DFT results

Q: What does r2SCAN give for Sn on Si's site near the interface of SiO2 on Si0.75Ge0.25(001) strained to Si (1.1 Å from interface 1 in a-SiO2, coordinated by 4 O) (remark: one site in one model; one charge is only metastable; the same calculation in HSE06 missed its lab check)?
A: The transition level above valence band of Si0.75Ge0.25 (0/-1) is 1.50 eV and the transition level above valence band of Si0.75Ge0.25 (0/-2) is 0.92 eV.